Calculated properties

TiBe12 (titanium beryllide) in I4/mmm, tetragonal by OFR2 → elastic constant C33 296 GPa, elastic constant C44 131 GPa, elastic constant C66 117 GPa
HfB2O5 in P21/c by MS2 → elastic constant C33 465 GPa, elastic constant C44 158 GPa, elastic constant C66 138 GPa
C2MgNa2O6 in R-3, rhombohedral by PBE+D3 → elastic constant C33 99.7 GPa, elastic constant C44 22.7 GPa, elastic constant C66 64.4 GPa
KPb2Cl5 (potassium lead chloride) in P21/c, monoclinic by PBE+D3 (remark: it relaxed far from the starting structure) → elastic constant C33 38.4 GPa, elastic constant C44 12.7 GPa, elastic constant C66 15.3 GPa